DFT results

We ran TASK on r2SCAN geometries on InGaZnO4 (space group R3m) doped with 1.4×10²¹ cm⁻³ Ti on 11.1% of the In sites (Ga and Zn ordered into separate layers, periodic impurities in the neutral charge state, lattice vectors from r2SCAN before doping, SOC off) (remark: the same calculation in HSE06 missed its lab check; dopant states pin the Fermi level, so the carrier count is an estimate) and found that its calculated change in the gap between the host-like VBM and CBM on doping is 0.093 eV.

We ran DFT-r2SCAN on a C-on-O substitution in zinc monoxide (ZnO) (charge -1, Cs symmetry, local vibrational mode: the 2nd highest of 3, mainly a stretch of Zn-C) (remark: may lie within the host's longitudinal optical band) and found that its fraction of the mode's kinetic energy localized on the defect's C atom is 0.80, its fractional contribution to the mode kinetic energy from a Zn neighbour 1.95 Å away from the C of the defect is 0.05 and its angle of the mode eigenvector to the crystallographic c axis at the defect's carbon atom is 15 degrees.